DFT results

NbMn2NiP2 in Pmc21, no. 26 by r2SCAN meta-GGA => net spin moment 0.56 μB per atom
ordered InSb0.125As0.875 in F-43m, no. 216 by r2SCAN+rVV10 => net spin moment 0.00 μB per atom
Bi5V2O12 in C2, no. 5 by r2SCAN+U => net spin moment 0.00 μB per atom
HfTi2N in Cmmm by r2SCAN meta-GGA => net spin moment 0.00 μB per atom
LaNiSn3 in Cmmm, no. 65 by r2SCAN+rVV10 => net spin moment 0.00 μB per atom
In2AlAsSe2S in Cm by r2SCAN+rVV10 => net spin moment 0.00 μB per atom
Nb2Te in P4/nmm by rev-vdW-DF2 => net spin moment 0.00 μB per atom
gittinsite (CaZrSi2O7) by r2SCAN meta-GGA => net spin moment 0.00 μB per atom
Ba2AgScO4 in P4/mmm, no. 123 by r2SCAN meta-GGA => net spin moment 0.00 μB per atom
ScCuSn in P63mc by r2SCAN meta-GGA => net spin moment 0.00 μB per atom
CdZnSi2As4 in I-4, no. 82 by HSE06 hybrid DFT => net spin moment 0.00 μB per atom
V4O9 in Pnma, no. 62 by r2SCAN meta-GGA => net spin moment 0.15 μB per atom
Bi2CoFeO6 in P4mm by HSE06 hybrid DFT => net spin moment 0.00 μB per atom
ordered GaSb0.875P0.125 in F-43m, no. 216 by HSE06 hybrid DFT => net spin moment 0.00 μB per atom
AgBO2 in Cc, no. 9 by r2SCAN meta-GGA => net spin moment 0.00 μB per atom
Ba2(O2)F2 in C2/m, no. 12 by r2SCAN meta-GGA => net spin moment 0.00 μB per atom
Sb4Te3Se3 in R3m by r2SCAN+rVV10 => net spin moment 0.00 μB per atom
As2Te2Se in P21/c, no. 14 by r2SCAN meta-GGA => net spin moment 0.00 μB per atom
Rb2GeS3 in C2/m, no. 12 by r2SCAN meta-GGA => net spin moment 0.00 μB per atom
ilmenite NaBiO3 in R-3 by r2SCAN meta-GGA => net spin moment 0.00 μB per atom
alpha-Ga2O3 in R-3c, no. 167 by r2SCAN meta-GGA => net spin moment 0.00 μB per atom
Cu11Mn13O32 in R3, no. 146 by r2SCAN+U => net spin moment 0.50 μB per atom
Cr3AsN in I4/mcm, no. 140 by r2SCAN meta-GGA (remark: the magnetic order is undecided) => net spin moment 0.21 μB per atom
Hf3Al4C6 in R-3m, no. 166 by r2SCAN meta-GGA => net spin moment 0.00 μB per atom